crystal, space group, system, functional, result
F4KMgNa, "I4mm, no. 107", "-3.6% biaxial strain in (001), no Poisson relaxation", SevenNet-l3i5 (machine-learned potential), E_strained − E_unstrained 15.92 meV atom⁻¹; direction-averaged in-plane stress σip (positive for tension) -5.464 GPa
Na2MoO4, Fd-3m, +1% uniaxial strain along [001], PBEsol, E_strained − E_unstrained 0.285 meV atom⁻¹; uniaxial stress (tension positive) 0.817 GPa